Simulation summary

According to r2SCAN+rVV10, orthorhombic ZnDyRbTe3 (space group Cmcm) has an average Bader volume per Rb atom of 29.0 Å^3, an average Bader volume per Dy atom of 17.5 Å^3, an average Bader volume per Zn atom of 16.3 Å^3 and an average Bader volume per Te atom of 46.3 Å^3. According to r²SCAN, orthorhombic PtCrV6 (space group Amm2) has an average Bader volume per V atom of 12.0 Å^3, an average Bader volume per Cr atom of 13.1 Å^3 and an average Bader volume per Pt atom of 20.7 Å^3.